First-principles data

HSE06 on r2SCAN geometries run on amorphous Ga-Zn-O with Ga:Zn = 1:2, Zn atom (neighbours O at 1.92, 2.01 and 2.03 Å; H at 1.61 Å; nearest metal Zn at 2.78 Å; 1.61 Å from the defect) at an O vacancy holding one H (charge 0; as H on metal; the missing O was bonded to 1 Ga and 3 Zn; nearest metals Ga at 2.0 Å, Zn at 2.0 Å, Zn at 2.3 Å, Zn at 2.6 Å and Ga at 3.5 Å) (remark: a learned potential made the glass; this form is never the stable one in HSE06) finished: Ns↑ − Ns↓ in the atom's PAW sphere = 0.006 electrons, p-projected spin density integrated over the atomic PAW sphere = 0.006 electrons, atomic d spin population ρd within the PAW radius = 0.002 electrons
HSE06 on r2SCAN geometries run on amorphous In-Ga-Zn oxide (In:Ga:Zn = 1:1:4), In atom (neighbours O at 2.08, 2.14, 2.14, 2.15 and 2.21 Å; nearest metal Zn at 3.12 Å; 4.02 Å from the defect) at an O vacancy (charge +1; the missing O was bonded to 1 Ga and 3 Zn; nearest metals Ga at 1.7 Å, Zn at 1.7 Å, Zn at 2.2 Å, Zn at 2.6 Å and Zn at 2.9 Å) (remark: a learned potential made the glass; this form is never the stable one in HSE06) finished: Ns↑ − Ns↓ in the atom's PAW sphere = -0.001 electrons, p-projected spin density integrated over the atomic PAW sphere = -0.001 electrons, atomic d spin population ρd within the PAW radius = 0.001 electrons
LAK on r2SCAN geometries run on amorphous 1:2:1 indium-gallium-zinc oxide, O atom (neighbours Ga at 1.91 Å (which has 3 O), Zn at 1.94 Å (4 O), Zn at 1.99 Å (4 O), In at 2.31 Å (6 O); 2.91 Å from the defect) at an O vacancy (charge +1; the missing O was bonded to 2 In and 1 Ga; nearest metals Ga at 1.9 Å, In at 2.2 Å, In at 2.3 Å, Zn at 2.9 Å and In at 3.7 Å) (remark: a learned potential made the glass; this form is never the stable one in HSE06) finished: Ns↑ − Ns↓ in the atom's PAW sphere = 0.006 electrons, p-projected spin density integrated over the atomic PAW sphere = 0.057 electrons
r²SCAN run on amorphous Ga-Zn-O with Ga:Zn = 2:1, Zn atom (neighbours O at 1.89, 1.94 and 1.97 Å; H at 1.75 and 1.83 Å; nearest metal Ga at 2.73 Å; 1.75 Å from the defect) at an O vacancy holding two H (charge +1; as two H on metals; the missing O was bonded to 2 Ga and 1 Zn; nearest metals Zn at 1.8 Å, Ga at 1.9 Å, Ga at 2.2 Å, Ga at 3.0 Å and Ga at 3.3 Å) (remark: a learned potential made the glass; the structure isn't a minimum in HSE06; this form is never the stable one in HSE06) finished: Ns↑ − Ns↓ in the atom's PAW sphere = -0.010 electrons, p-projected spin density integrated over the atomic PAW sphere = -0.008 electrons, atomic d spin population ρd within the PAW radius = 0.065 electrons